magnesium orthogermanate in I4_1/amd, Mo-on-Ge substitution (Mo_Ge), 1 in every 4 substituted by PBEsol+SOC => net spin moment of the cell 1.964 μB, largest spin moment on one atom 1.513 μB, largest orbital moment on one atom, in size 0.110 μB
orthorhombic magnesium silicon nitride in Pna2_1, Mo-on-Mg substitution (Mo_Mg), 1 in every 8 substituted by PBEsol+SOC => net spin moment of the cell 1.998 μB, largest spin moment on one atom 1.415 μB, largest orbital moment on one atom, in size 0.027 μB
6H-zinc sulfide, Re-on-Zn substitution (Re_Zn) (site 1 of 3), 1 in every 18 substituted by GGA-PBEsol (remark: doubtful: the moment doesn't fit the electron count, so bands are partly filled on this k-mesh) => net spin moment of the cell 0.623 μB, largest spin moment on one atom 0.323 μB
RbNa2AcI6 (rubidium sodium actinium iodide) in R3, Sr-on-Ac substitution (Sr_Ac), 1 in every 4 substituted by r²SCAN => net spin moment of the cell 1 μB, largest spin moment on one atom 0.181 μB